Simulation summary

Formula	Space group	System	Theory	Remark	Result
amorphous oxide with a metal composition of In:Ga:Zn = 1:2:1	-	O atom (bonded to 3 Ga; 3.12 Å from the defect) at an O vacancy with one H 2.4 Å away (charge -1; as H on metal; the missing O was bonded to 3 Ga; the metals nearest to the vacant site are Ga at 1.4 Å, Zn at 2.0 Å, Ga at 2.3 Å, Zn at 3.0 Å and Ga at 3.2 Å)	r2SCAN meta-GGA	such values missed their lab check; a learned potential made the glass; metals trap two of the electrons, and in HSE06 such forms are almost never as stable as charge +1	quadrupole coupling C_Q of ¹⁷O 5.35 MHz; field-gradient asymmetry η 0.39
dissociation of adsorbed SiH3N(CH3)2 into adsorbed N(CH3)2 and SiH3 on the Si-terminated (112) surface of tetragonal WSi2 carrying 12.9 O atoms per nm²	-	in-plane cell area 1.24 nm²	optB88-vdW//rev-vdW-DF2	the same calculation in rev-vdW-DF2 missed its lab check on clean surfaces' barriers; the surface itself rearranges; may include a further rebuilding of the surface; it binds differently on the clean surface	energy of the transition state less that on the clean surface, both relative to the gas 0.83 eV
Mn diffusion along the coincidence interface of Cu(111) with two sheets of graphene	-	commensurate 12:13 surface cells, θ = 16.1°, ε(graphene) = -1.5%, -1.5%	r2SCAN+rVV10	the same calculation in r2SCAN missed its lab check; an idealized interface	segregation energy from its most stable site in bulk Cu (negative if bound) -0.08 eV
a rearranged form of α-cristobalite SiO2(101) with NH2, after adsorbing 0.6 HCl per nm²	-	1.63 nm² cell	r2SCAN+rVV10	the surface is metastable, as it has a lower form	number of broken back bonds in the cell 0
Nb4N3	I4/mmm	vacancy-mediated In diffusion, Nb-site substitutional–vacancy pair, vacancy also on the Nb site	RPBE on r2SCAN geometries	not checked against measurements; activation energies built on it missed their lab check	migration barrier (within the (001) plane) 3.76 eV; upper bound on the migration barrier (in all three dimensions) 4.15 eV; top of the highest hop in which the guest moves (above the lowest guest-vacancy pair) 2.52 eV
cubic Y2O3	Ia-3	Zr on Y's site next to a vacancy of O, charge 0, spin 1/2, on the Y site with 6 O at a mean 2.28 Å, about C1 symmetry, nucleus: O with 4 Y at 2.26 to 2.31 Å, 5.73 Å from the atom with the most spin	r2SCAN on HSE06 geometries	-	quadrupole coupling eQVzz/h of ¹⁷O -0.85 MHz; net spin on the atom (in its Voronoi cell) 0.031 electrons
hydroxylated wurtzite ZnO(0001), with 5.6 bridging OH per nm²	-	N atom (in C8H24N4Ta; bonded to 2 C and Ta; N-C 1.44 to 1.46 Å, N-Ta 2.10 Å; one of 2 alike) of the adsorbed product of the step O-H* + Ta(NMe2)5 → O-Ta(NMe2)4* + HNMe2, coverage 0.92 per nm²	HSE06 ΔSCF on r2SCAN+rVV10 geometries	not checked against measurements; the slab has an unscreened polarization field; the product may have lower forms	core-level N 1s binding-energy shift (relative to N bonded to 2 C and Ta in gaseous Ta(NMe2)5, a mean over 5 such atoms) -2.69 eV
α-aluminum oxide	R-3c	defect pair of a substitutional Hf impurity at the Al site and a vacancy on the Al sublattice, charge -1, spin 1/2, about C1 symmetry, nucleus: Hf with 6 O at 1.89 to 2.23 Å, part of the defect, 7.06 Å from the atom with the most spin	PBEsol on HSE06 geometries	the isotropic part lacks core polarization	isotropic ¹⁷⁷Hf hyperfine coupling a -0.26 MHz; axial ¹⁷⁷Hf hyperfine coupling b (A∥ = a + 2b) 0.17 MHz
monoclinic gallium(III) oxide	-	defect pair of a substitutional Li impurity at the Ga site and a Li interstitial, charge 0, spin 1/2, on the Ga site with 4 O at a mean 1.84 Å, about C1 symmetry, nucleus: Ga with 6 O at 1.93 to 2.06 Å, 2.0 Å from the atom with the most spin	r2SCAN on HSE06 geometries	a lower, rearranged state exists	quadrupole coupling eQVzz/h of ⁶⁹Ga 11.4 MHz; net spin on the atom (in its Voronoi cell) -0.007 electrons
trisilylamine adsorbed on bare β-Si3N4(0001)	-	coverage 0.67 per nm², reacted: split into Si3NH6 (on N and Si) and 3 × H (on Si), 3 Si-H bonds opened	RPBE-D3//r2SCAN+rVV10	not checked against measurements; the surface is metastable, as it has a lower form; other products may be lower	reactive adsorption energy from the gas (negative if exothermic) -7.36 eV
adsorbate-free Al(111)	-	reaction NH3 → NH2* + H* (dissociative adsorption), A = 1.10 nm² per surface cell	r2SCAN+rVV10	not checked against measurements	adsorption energy before reaction (negative if bound) -0.77 eV; reaction energy (from the separated reactants to the product) -0.03 eV; reaction energy (from the separated reactants to the product, at the best site found) -0.47 eV
amorphous GaZnO_x (Ga/Zn = 2/1)	-	O atom (bonded to 2 Ga and 2 Zn; to 1 Ga and 2 Zn without the defect; 3.81 Å from the defect) at an O vacancy (charge 0; the missing O was bonded to 2 Ga and 2 Zn; nearest metals Zn at 2.1 Å, Ga at 2.2 Å, Ga at 2.2 Å, Zn at 2.3 Å and Ga at 3.5 Å)	HSE06 on r2SCAN geometries	such values missed their lab check; a learned potential made the glass	quadrupole coupling C_Q of ¹⁷O -3.15 MHz
perovskite BaZrO3:Hf (2 Hf_Zr per 8 f.u.)	-	one quasi-random cell, stress-free, space group Cmcm, pseudocubic axes a ≤ b ≤ c	DFT (PBEsol)	not checked against measurements; its symmetry isn't settled	lattice constant a 4.168 Å; lattice constant b 4.176 Å; lattice constant c 4.176 Å; volume per formula unit 72.67 Å³; mean bond angle at the anions that join octahedra 172.4 degrees; largest deviation of a cell angle from 90° 0.1 degrees
polar Pca2₁ phase of Hf0.5Zr0.5O2 with 12.5 cat.% Gd and compensating vacancies on 3.12% of O sites	-	+2% biaxial strain relative to the polar phase's (111) plane, lowest-energy orientation for this phase, one Hf14Zr14Gd4O62 SQS cell	HSE06 on r2SCAN+rVV10 geometries	not checked against measurements; the polar phase is strongly distorted; the best-oriented polar phase is strongly distorted	energy relative to the polar Pca21 film 0.0 meV per formula unit
In_4/WC(0001)-W (clean surface, W-terminated)	-	energetically best mounded or standing shape	r2SCAN+rVV10	-	shortest In-In distance within the cluster 3.01 Å; shortest distance to a surface W atom 2.80 Å; net Bader charge on the cluster 0.01 e; net Hirshfeld spin moment on the cluster 0.4 μB; adhesion energy against the free cluster frozen in this shape (positive if bound) 7.67 eV
gaseous Rh(NH2)2Cl	-	-	PBE0-D3(BJ)//ωB97X-D3(BJ)	-	energy of the triplet relative to the singlet 40.6 kJ/mol